DFT results

## ScGeBiTe4, two-dimensional structure, +0.5% in-plane biaxial strain
r²SCAN results
remark: doubtful
ionization energy: 6.04 eV

## SnSSe, two-dimensional structure
r²SCAN results
remark: doubtful
ionization energy: 6.69 eV

## Sb2S3, two-dimensional structure, uniaxial strain of +1.6% parallel to the shortest primitive vector
r²SCAN results
ionization energy: 5.70 eV

## USbAsO6, two-dimensional structure, +2% in-plane biaxial strain
GGA-PBEsol results
remark: doubtful
ionization energy: 6.34 eV

## CdSn5O6, sheet, +0.8% biaxial strain in its plane
r²SCAN results
remark: doubtful
ionization energy: 5.00 eV

## HfSn2S6, sheet
r²SCAN results
ionization energy: 6.97 eV

## Ge2SeTe, sheet, -1.5% uniaxial strain along a shortest lattice vector
GGA-PBEsol results
remark: doubtful
ionization energy: 4.08 eV

## Tl2O, two-dimensional structure
r2SCAN+rVV10 results
ionization energy: 5.06 eV

## Sb2SeS2, two-dimensional structure, -1.5% in-plane biaxial strain
HSE06@PBE results
ionization energy: 5.53 eV

## ordered SnSe0.5Te0.5, two-dimensional structure, -1% in-plane biaxial strain
DFT-LDA results
ionization energy: 4.40 eV

## InSe, two-dimensional structure, uniaxial strain of +1.6% parallel to the shortest primitive vector
GGA-PBEsol results
ionization energy: 5.97 eV

## ordered PbSe0.75Te0.25, two-dimensional structure
GGA-PBEsol results
remark: doubtful
ionization energy: 4.36 eV